At the r²SCAN ΔSCF on r²SCAN+rVV10 geometries level, a C atom (in C10H9Ru; bonded to H, 2 C and Ru, and to Ru of the surface) of the adsorbed product of the step RuCp2 → C10H9Ru* + H* (RuCp2 dissociates at a C-H bond of a ring) on Ru(0001)-(2×2) with 0.25 ML of O in hcp sites (coverage 0.99 per nm²) (remark: not checked against measurements; the product may have lower forms) shows a core-level C 1s binding-energy shift (relative to C bonded to H, 2 C and Ru in gaseous RuCp2, after adding the adsorbate-free surface's work function) of -0.54 eV, an initial-state part of the C 1s shift (relative to C bonded to H, 2 C and Ru in gaseous RuCp2, after adding the adsorbate-free surface's work function) of 1.71 eV and a final-state (screening) part of the C 1s shift (relative to C bonded to H, 2 C and Ru in gaseous RuCp2, after adding the adsorbate-free surface's work function) of -2.25 eV. At the binary-encounter-Bethe (BEB) theory on Hartree-Fock orbitals with an ωB97M-V threshold level, gaseous Zn(GeH3)Cl (name: chloro(germyl)zinc) (remark: not checked against measurements) shows an electron-impact ionization rate coefficient (Maxwellian electrons, kT = 2 eV) of 2.5e-16 m³/s, an electron-impact ionization rate coefficient (Maxwellian electrons, kT = 3 eV) of 2.3e-15 m³/s, an electron-impact ionization rate coefficient (Maxwellian electrons, kT = 5 eV) of 1.5e-14 m³/s and an electron-impact ionization rate coefficient (Maxwellian electrons, kT = 10 eV) of 7.8e-14 m³/s. At the LAK on r²SCAN geometries level, an O atom (bonded to 2 In and 1 Ga at 1.83 to 2.16 Å) (the higher in coupling of 2 such) in amorphous oxide of In and Ga in the atomic ratio 3:1 (defect-free, quenched sample 4) (remark: such values missed their lab check; a learned potential made the glass) shows a quadrupole coupling C_Q of ¹⁷O of 5.35 MHz. At the HSE06//r²SCAN+rVV10 level, a rutile-type TiO2(110) slab with 2.6 HBr per nm² adsorbed on its originally bare surface (1.15 nm² cell) (remark: sensitive to the slab's thickness) shows a shift of the vacuum level from the unmodified surface (against the potential deep in the slab) of 0.50 eV.